With HSE06, we obtain for Ba substituting for Cs (site 2 of 2) in Cs3H2F (Immm) (1 in 27) (remark: doubtful) a substitution energy of 0.19 eV.
With PET-MAD-S 1.6 (machine-learned potential), we obtain for Pb substituting for As in Cu3AsTe4 (Pmn21) (1 in 4) a substitution energy of -0.47 eV.
Calculations on an Ag substitutional on Zn (AgZn) in SrPtCuZn (R3m) (substitution level 1/8) with r²SCAN+D3(BJ)-ATM (remark: doubtful) yield a substitution energy of 0.94 eV.
Calculations on a Ge substitutional on Te (GeTe) (4-fold site) in digallium pentatelluride (I4/m) (substitution level 1/20) with HSE06 yield a substitution energy of 0.54 eV.
With PET-OMat-S (machine-learned potential), we obtain for a Zn substitutional on Sn (ZnSn) in Rh3Sn (Pm-3m) (substitution level 1/8) a substitution energy of 0.78 eV.
Calculations on a Te substitutional on Ca (TeCa) in scheelite-type calcium tungstate (substitution level 1/8) with HSE06 (remark: doubtful: two programs disagree under PBEsol) yield a substitution energy of 9.23 eV.
Calculations on a Pb substitutional on Ir (PbIr) in Sr4IrO6 (R-3c) (substitution level 1/4) with LDA (remark: doubtful: it includes the strain energy of another functional's geometry) yield a substitution energy of 0.77 eV.
Calculations on an As substitutional on Ge (AsGe) in Mg4Ir2GeSi (P-6m2) (substitution level 1/4) with optPBE-vdW yield a substitution energy of 0.09 eV.
Calculations on a B substitutional on C (BC) (site 1 of 3) in Nb6C3N (R3) (substitution level 1/12) with HSE06 yield a substitution energy of 0.45 eV.
Calculations on a P substitutional on Sn (PSn) in strontium orthostannate (P42/ncm) (substitution level 1/4) with HSE06 yield a substitution energy of 1.39 eV.
With PBEsol, we obtain for a Sb substitutional on vanadium (Sb_{V}) in MgV2O4 (I41/amd) (substitution level 1/8) (remark: doubtful) a substitution energy of 4.32 eV.
Calculations on Ba substituting for La in LaRhP (I41md) (1 in 10) with SevenNet-l3i5 (machine-learned potential) yield a substitution energy of 1.43 eV.
With r²SCAN+D3(BJ)-ATM, we obtain for an In substitutional on Ag (InAg) in Mg4La5Ag (P4/mmm) (substitution level 1/4) (remark: doubtful: it includes the strain energy of another functional's geometry) a substitution energy of -0.72 eV.
With HSE06, we obtain for a Mg substitutional on Hf (MgHf) (4-fold site) in Hf3Ge2 (P4/mbm) (substitution level 1/18) a substitution energy of 1.01 eV.
Calculations on an As substitutional on Te (AsTe) (site 1 of 5) in Mg2Cd2ZnTe5 (Cm) (substitution level 1/15) with r2SCAN yield a substitution energy of 1.94 eV.
Calculations on Mn substituting for Ni in Ni2B (I4/mcm) (1 in 16) with LDA (remark: doubtful: it includes the strain energy of another functional's geometry) yield a substitution energy of 0.62 eV.
Calculations on Cl substituting for O in Ba2LaRuO6 (R-3) (1 in 18) with optB88-vdW (remark: not the ground state; doubtful: it includes the strain energy of another functional's geometry) yield a substitution energy of 1.24 eV.
With PET-MAD-S 1.6 (machine-learned potential), we obtain for a Se substitutional on As (SeAs) (site 2 of 3) in In6As5Sb (P-1) (substitution level 1/10) a substitution energy of -1.03 eV.
With TM, we obtain for a Tl substitutional on Al (TlAl) (7-fold site) in SrZn2Al5 (Immm) (substitution level 1/20) (remark: doubtful: it includes the strain energy of another functional's geometry) a substitution energy of 0.59 eV.
Calculations on a Cd substitutional on Ga (CdGa) in Sr5Au2Ga (Fmmm) (substitution level 1/4) with HSE06 yield a substitution energy of 0.03 eV.
With PBEsol, we obtain for Pb substituting for Ga in Zr2GaSb3 (P-4m2) (1 in 4) a substitution energy of 1.14 eV.
Calculations on Pd substituting for Nb in ferroelectric LiNbO3 (R3c) (1 in 8) with PBEsol yield a substitution energy of 10.13 eV.
Calculations on a Cl substitutional on Te (ClTe) (site 2 of 2) in ordered ZnS0.2Te0.8 (Cm) (substitution level 1/12) with PBEsol (remark: doubtful) yield a substitution energy of 0.61 eV.
With PBEsol, we obtain for Ge substituting for As in Sc4AsSb3 (Cmmm) (1 in 4) a substitution energy of 1.41 eV.
Calculations on a Bi substitutional on Nb (BiNb) in PbNbF6 (Fm-3m) (substitution level 1/4) with BEEF-vdW (remark: doubtful: it includes the strain energy of another functional's geometry) yield a substitution energy of 0.98 eV.
With r2SCAN, we obtain for Ta substituting for Ca in CaIrB (C2/m) (1 in 12) a substitution energy of 2.15 eV.
Calculations on Se substituting for Te in stannite Cu2CdSiTe4 (I-42m) (1 in 16) with LDA (remark: doubtful: it includes the strain energy of another functional's geometry) yield a substitution energy of -0.34 eV.
Calculations on a Mn substitutional on Ti (MnTi) in MgTi2O4 (I41/amd) (substitution level 1/8) with r2SCAN yield a substitution energy of 1.74 eV.
With r2SCAN, we obtain for a Fe substitutional on Nb (FeNb) in La2NbO5 (I4/m) (substitution level 1/4) (remark: doubtful: two programs disagree under PBEsol) a substitution energy of 2.76 eV.
With r2SCAN, we obtain for a Ce substitutional on Sr (CeSr) in SrCu2O3 (Cmmm) (substitution level 1/6) a substitution energy of -2.05 eV.
Calculations on a N substitutional on C (NC) in Ta4NbC4 (I4/m) (substitution level 1/16) with r2SCAN yield a substitution energy of -0.72 eV.
With r²SCAN+D3(BJ), we obtain for a Ca substitutional on Sr (Ca_{Sr}) in K2NiF4-type Sr2VO4 (substitution level 1/10) (remark: doubtful: it includes the strain energy of another functional's geometry) a substitution energy of 0.05 eV.